First-principles data

compound	space group	theory	average nearest-neighbor distance around H (CN = 2) [angstrom]
SrMgZn2H7F	Amm2, No. 38	HSE06	1.890